DFT results

Within r²SCAN, an In atom (bonded to 6 O at 2.08 to 2.35 Å) in amorphous mixed oxide of indium, gallium and zinc in the atomic proportions 10:1:1 (undefected host, quenched structure no. 4) (remark: such values missed their lab check, which had only other elements; a learned potential made the glass) is found to have a ¹¹⁵In NMR quadrupolar coupling parameter C_Q of -226 MHz and a η (EFG) of 0.88.
An In atom (bonded to 5 O at 2.01 to 2.28 Å) in a-InGaZnO4 at a low density of 5.53 g/cm³ (undefected host, quenched structure no. 4) was studied in r²SCAN (remark: such values missed their lab check, which had only other elements; a learned potential made the glass), where its ¹¹⁵In NMR quadrupolar coupling parameter C_Q equals 314 MHz and its η (EFG) equals 0.64.
An In atom (neighbours O at 2.02, 2.12, 2.13, 2.17 and 2.23 Å; nearest metal In at 3.22 Å; 2.8 Å from the defect) at interstitial H (charge +1; as a hydroxyl; nearest metals In at 2.6 Å, In at 2.6 Å, In at 2.7 Å, In at 2.8 Å and In at 2.8 Å) in a-InZnO (In:Zn = 1:1) was studied in LAK on r2SCAN geometries (remark: such values missed their lab check, which had only other elements; a learned potential made the glass; includes a lasting rearrangement of the glass), where its ¹¹⁵In NMR quadrupolar coupling parameter C_Q equals -196 MHz and its η (EFG) equals 0.21.
An In atom (bonded to 5 O and 1 H; to 6 O without the defect; 2.07 Å from the defect) at interstitial H (charge -1; as H on metal; nearest metals Zn at 1.7 Å, Zn at 1.8 Å, In at 2.1 Å, In at 3.1 Å and In at 3.3 Å) in amorphous mixed oxide of indium, gallium and zinc in the atomic proportions 2:1:1 was studied in r²SCAN (remark: such values missed their lab check, which had only other elements; a learned potential made the glass; usually not the lowest form at this charge), where its ¹¹⁵In NMR quadrupolar coupling parameter C_Q equals -169 MHz and its η (EFG) equals 0.84.
An In atom (bonded to 6 O; 3.86 Å from the defect) at interstitial H (charge -1; as a hydroxyl; nearest metals In at 2.6 Å, In at 2.7 Å, In at 2.8 Å, In at 2.9 Å and In at 2.9 Å) in amorphous In2O3 was studied in LAK on r2SCAN geometries (remark: such values missed their lab check, which had only other elements; a learned potential made the glass; it may ionize in a larger cell; metals trap two of the electrons, and in HSE06 such forms are almost never as stable as charge +1; includes a lasting rearrangement of the glass), where its ¹¹⁵In NMR quadrupolar coupling parameter C_Q equals 124 MHz.
An In atom (bonded to 5 O at 2.07 to 2.23 Å) in a-InGaO (In:Ga = 3:1) (undefected host, quenched structure no. 4) was studied in LAK on r2SCAN geometries (remark: such values missed their lab check, which had only other elements; a learned potential made the glass), where its ¹¹⁵In NMR quadrupolar coupling parameter C_Q equals 132 MHz.
Within HSE06 on r2SCAN geometries, an In atom (bonded to 6 O; 2.49 Å from the defect) at interstitial H (charge +1; as a hydroxyl; nearest metals Zn at 2.4 Å, Zn at 2.4 Å, In at 2.5 Å, Zn at 2.8 Å and In at 2.9 Å) in amorphous mixed oxide of indium, gallium and zinc in the atomic proportions 5:1:6 (remark: such values missed their lab check, which had only other elements; a learned potential made the glass) is found to have a ¹¹⁵In NMR quadrupolar coupling parameter C_Q of 296 MHz.
An In atom (bonded to 5 O at 2.08 to 2.31 Å) in amorphous mixed oxide of indium, gallium and zinc in the atomic proportions 5:1:3 (undefected host, quenched structure no. 3) was studied in HSE06 on r2SCAN geometries (remark: such values missed their lab check, which had only other elements; a learned potential made the glass), where its ¹¹⁵In NMR quadrupolar coupling parameter C_Q equals 186 MHz.
Within LAK on r2SCAN geometries, an In atom (bonded to 5 O; 3.92 Å from the defect) at an O vacancy (charge +2; the missing O was bonded to 2 In and 1 Ga; nearest metals In at 2.1 Å, In at 2.2 Å, Ga at 2.2 Å, In at 3.2 Å and In at 3.9 Å) in amorphous In-Ga-Zn oxide (In:Ga:Zn = 4:1:1) (remark: such values missed their lab check, which had only other elements; a learned potential made the glass) is found to have a ¹¹⁵In NMR quadrupolar coupling parameter C_Q of 244 MHz.
Within r²SCAN, an In atom (with a share of the trapped electrons; neighbours O at 2.08, 2.10 and 2.10 Å; nearest metal In at 2.83 Å; 3.16 Å from the defect) at an O vacancy holding one H (charge -1; as H on metal; the missing O was bonded to 2 In and 1 Ga; nearest metals Ga at 1.7 Å, In at 2.3 Å, In at 2.4 Å, Ga at 3.1 Å and In at 3.2 Å) in amorphous In-Ga oxide (In:Ga = 1:1) (remark: such values missed their lab check, which had only other elements; a learned potential made the glass; metals trap two of the electrons, and in HSE06 such forms are almost never as stable as charge +1) is found to have a ¹¹⁵In NMR quadrupolar coupling parameter C_Q of 324 MHz and a η (EFG) of 0.27.
An In atom (bonded to 6 O at 2.09 to 2.31 Å) in amorphous In-Ga-Zn oxide (In:Ga:Zn = 4:2:3) (defect-free, quenched sample 2) was studied in LAK on r2SCAN geometries (remark: such values missed their lab check, which had only other elements; a learned potential made the glass), where its ¹¹⁵In NMR quadrupolar coupling parameter C_Q equals -152 MHz.
Within r²SCAN, an In atom (bonded to 5 O at 2.07 to 2.20 Å) in amorphous mixed oxide of indium, gallium and zinc in the atomic proportions 2:1:2 (undefected host, quenched structure no. 4) (remark: such values missed their lab check, which had only other elements; a learned potential made the glass) is found to have a ¹¹⁵In NMR quadrupolar coupling parameter C_Q of -137 MHz and a η (EFG) of 0.21.
Within r2SCAN with semicore states, an In atom (bonded to 5 O at 2.05 to 2.28 Å) in amorphous mixed oxide of indium, gallium and zinc in the atomic proportions 1:2:1 (undefected host, quenched structure no. 4) (remark: such values missed their lab check, which had only other elements; a learned potential made the glass) is found to have a ¹¹⁵In NMR quadrupolar coupling parameter C_Q of -254 MHz.
An In atom (neighbours O at 2.06, 2.12, 2.17, 2.20 and 2.25 Å; nearest metal Zn at 3.04 Å; 2.66 Å from the defect) at interstitial H (charge +1; as a hydroxyl; nearest metals Zn at 2.4 Å, In at 2.7 Å, In at 2.7 Å, In at 2.7 Å and Ga at 3.4 Å) in amorphous mixed oxide of indium, gallium and zinc in the atomic proportions 3:1:2 was studied in HSE06 on r2SCAN geometries (remark: such values missed their lab check, which had only other elements; a learned potential made the glass), where its ¹¹⁵In NMR quadrupolar coupling parameter C_Q equals -318 MHz and its η (EFG) equals 0.72.
Within LAK on r2SCAN geometries, an In atom (bonded to 5 O; 3.79 Å from the defect) at an O vacancy (charge 0; the missing O was bonded to 1 In and 2 Ga; nearest metals Ga at 1.4 Å, Ga at 1.7 Å, In at 2.3 Å, Ga at 3.5 Å and Zn at 3.6 Å) in amorphous mixed oxide of indium, gallium and zinc in the atomic proportions 2:3:1 (remark: such values missed their lab check, which had only other elements; a learned potential made the glass) is found to have a ¹¹⁵In NMR quadrupolar coupling parameter C_Q of -93 MHz.
An In atom (bonded to 5 O; 2.57 Å from the defect) at interstitial H (charge +1; as a hydroxyl; nearest metals Ga at 2.4 Å, In at 2.6 Å, In at 2.6 Å, Zn at 2.7 Å and Zn at 2.9 Å) in amorphous In-Ga-Zn oxide (In:Ga:Zn = 1:3:6) was studied in LAK on r2SCAN geometries (remark: such values missed their lab check, which had only other elements; a learned potential made the glass), where its ¹¹⁵In NMR quadrupolar coupling parameter C_Q equals 226 MHz.
An In atom (bonded to 5 O at 2.08 to 2.28 Å) (the higher in coupling of 2 such) in a-InZnO (In:Zn = 5:1) (undefected host, quenched structure no. 1) was studied in r²SCAN (remark: such values missed their lab check, which had only other elements; a learned potential made the glass), where its ¹¹⁵In NMR quadrupolar coupling parameter C_Q equals 224 MHz and its η (EFG) equals 0.51.
Within HSE06 on r2SCAN geometries, an In atom (bonded to 5 O; 2.83 Å from the defect) at interstitial H (charge -1; as a hydroxyl; nearest metals In at 2.5 Å, Zn at 2.7 Å, In at 2.7 Å, In at 2.8 Å and Zn at 3.1 Å) in amorphous mixed oxide of indium, gallium and zinc in the atomic proportions 3:1:1 (remark: such values missed their lab check, which had only other elements; a learned potential made the glass; it may ionize in a larger cell; metals trap two of the electrons, and in HSE06 such forms are almost never as stable as charge +1) is found to have a ¹¹⁵In NMR quadrupolar coupling parameter C_Q of -273 MHz.